Computed values

r2SCAN shifted to the HSE06 gap with spin–orbit coupling gives Bi1 I6 K1 Mg1 in P312, no. 149 a long-wavelength refractive index of 2.25, an electronic part of the relative permittivity (ε_el) of 5.06, an index of refraction at 589 nm of 2.58, a long-wavelength refractive-index anisotropy of 0.084, a double refraction for 589 nm light of 0.167 and a lowest photon energy with direct absorption coefficient α_dir ≥ 1 μm⁻¹ of 2.40 eV.
r2SCAN shifted to the HSE06 gap predicts that O13 Si3 Sr1 Y4 in P63, no. 173 has a long-wavelength refractive index of 1.80, an electronic part of the relative permittivity (ε_el) of 3.23, an index of refraction at 589 nm of 1.82, a long-wavelength refractive-index anisotropy of 0.013, a double refraction for 589 nm light of 0.014 and an Abbe number of 58.